Calculated properties

GGA-PBEsol predicts that Mo2Co2NiSi4 [No. 156] has an elastic stiffness constant C33 of 333.9 GPa and an elastic stiffness constant C44 of 58.62 GPa.
GGA-PBEsol predicts that ordered CdS0.5Se0.5 [No. 31] has a formation energy per atom of -0.60 eV/atom.